In experiments on SnO (P4/nmm), the band gap is 0.7 eV. When tetragonal SnO is calculated with DFT-LDA (remark: doubtful: so small a gap may close between the k-points), the computed electronic band gap is 0.03 eV.

When a two-dimensional (2D) nanosheet of TaSnTiS6 (space group R3) (2 layers) is calculated with r2SCAN meta-GGA, the computed electronic band gap is 0.00 eV.

We ran DFT (PBEsol) on the (11-20) surface of ZnSiN2 (space group R-3m) (8.5 Å film) and found that its computed electronic band gap is 1.33 eV.

We ran RPBE on a (11-20) slab of GaInScN3 (space group P3m1) (6.3 Å film) (remark: doubtful: the gap is so narrow that the bands may be crossed or inverted) and found that its computed electronic band gap is 0.07 eV.

We ran PW91 on a two-dimensional (2D) nanosheet of VNbS2Se2 and found that its computed electronic band gap is 0.00 eV.

When Sn2SiGeO8 (space group Pmmm) is calculated with WC, the computed electronic band gap is 1.03 eV.

When a sheet of WMoS3Se (space group Cm) (2 layers) is calculated with HSE06@PBE, the computed electronic band gap is 1.65 eV.

When Al2O3 (α (sapphire), R-3c) is measured, the band gap is 8.8 eV. We ran GW (G0W0 from PBE) on Al2O3 (space group R-3) and found that its computed electronic band gap is 8.32 eV.

We ran HSE06@PBE on BiSbSeTe2 (space group Pm) and found that its computed electronic band gap is 0.60 eV.

As measured, PbSe (cubic, Fm-3m) has a band gap of 0.27 eV (300 K). When PbSe (space group Cmcm) is calculated with PW91, the computed electronic band gap is 0.73 eV.

We ran LAK on Ag2GdLi (space group P4/mmm) and found that its computed electronic band gap is 0.00 eV.

When the (11-20) surface of Cd5S3SeTe (space group R3m) (8.5 Å film) is calculated with DFT (PBE), the computed electronic band gap is 1.45 eV.